First-principles data

Task: estimate the r2SCAN+rVV10 result for amorphous aluminum lanthanum oxide (Al₀.₅₃La₀.₄₇O₁.₅) (remark: a learned potential made the glass; this method failed its lab check; its conductivities tend to be low).
Answer: Allen–Feldman thermal conductivity κAF at T = 100 K 0.391 W/m·K, Allen–Feldman thermal conductivity κAF at T = 150 K 0.544 W/m·K, Allen–Feldman thermal conductivity κAF at T = 200 K 0.652 W/m·K, Allen–Feldman thermal conductivity κAF at T = 250 K 0.728 W/m·K, Allen–Feldman thermal conductivity κAF at T = 400 K 0.849 W/m·K and Allen–Feldman thermal conductivity κAF at T = 500 K 0.886 W/m·K